We ran HSE on a complex of Ga substituting for Si and Ga substituting for Si (GaSi–GaSi) in 4H-silicon carbide in P6₃mc, no. 186 (4H polytype, charge -1, spin 1/2, on the hexagonal site of Si and the hexagonal site of Si, about Cs symmetry, nucleus: Si with 4 C at 1.82 to 1.90 Å, 1.82 Å from the atom with the most spin) (remark: the isotropic part lacks core polarization) and found that its principal ²⁹Si hyperfine value (smallest in size) is 22.1 MHz, its principal ²⁹Si hyperfine value (middle in size) is 22.6 MHz and its principal ²⁹Si hyperfine value (largest in size) is 22.6 MHz.